{"compound": "LiPd₅As", "space_group": "P4/mmm", "method": "DFT-PBEsol", "remark": "doubtful", "near-Fermi-level density of states (DOS, window half-width ≈ 0.2 eV) [states/eV per atom]": 0.473}
{"compound": "La₂S₃", "space_group": "C2/m", "measured": "La2S3 (γ, Th3P4-defect structure, I-43d): optical gap = 2.9 eV", "method": "DFT-PBEsol", "calculated direct gap Eg,dir [eV]": 2.003}
{"compound": "NiCuGa₂", "space_group": "I4̄m2", "method": "PET-OMat-S (machine-learned potential)", "remark": "without LO-TO splitting", "ω_max(Γ) [cm⁻¹]": 219}
{"compound": "Cd₈S₃SeTe₄", "space_group": "P3m1", "method": "DFT (LDA)", "remark": "doubtful: it includes the strain energy of another functional's geometry", "E_form [eV per atom]": -0.45}
{"compound": "Zr₃AgZn₂", "space_group": "P4/mmm", "system": "-1.6% biaxial strain in the (001) plane", "method": "r²SCAN+rVV10", "near-Fermi-level density of states (DOS, window half-width ≈ 0.2 eV) [states/eV per atom]": 0.584, "E_strain [meV atom⁻¹]": 2.026, "average in-plane normal stress (+ tensile, − compressive) [GPa]": -0.863}
{"compound": "Ba₂TlSbO₆", "space_group": "I4/m", "method": "DFT-PBEsol", "ρ [g/cc]": 7.809, "⟨dNN⟩ [Å]": 2.171, "unit-cell parameter a [Å]": 5.886, "length of lattice vector c [Å]": 8.553, "avg. NN distance at the Sb site (6 neighbors) [Å]": 2.002}
{"compound": "PtSe₆Br₂", "space_group": "P1̄", "method": "rVV10", "hole conductivity effective mass (directional harmonic mean) [m₀]": 0.758, "G_VRH [GPa]": 10.38, "modulus of elasticity (Hill average) [GPa]": 27.07, "Poisson's ratio νH in the Hill approximation": 0.304}
{"compound": "TaNbMoPd", "space_group": "F4̄3m", "method": "DFT-PBEsol", "cell volume per atom [Å³/atom]": 16.3}
{"compound": "BaCo₂B₂", "space_group": "I4/mmm", "method": "DFT-r2SCAN", "electron-phonon resistivity at 300 K [μΩ-cm]": 23.9}
{"compound": "TiAl₅", "space_group": "Amm2", "method": "HSE03", "near-Fermi-level density of states (DOS, window half-width ≈ 0.2 eV) [states/eV per atom]": 0.465}
{"compound": "Al4P3Sb", "space_group": "I-42m", "system": "on the lattice of Ga4P3Sb", "method": "M06-SX", "calculated E_gap [eV]": 1.67}
{"compound": "HfZrTi₂Si₄", "space_group": "Pm", "method": "DFT-HSE06", "cell volume per atom [Å³/atom]": 15.9}